DFT results

With PBE+D3(BJ), we obtain for Sn3CuO4 [P4mm] (-2.4% biaxial (100) strain at constant perpendicular cell length) a mean distance to the closest neighbouring atom of 2.053 Å, a d_min(Cu–first shell) of 1.952 Å and a maximum distance from Cu to its first-shell neighbors of 1.952 Å.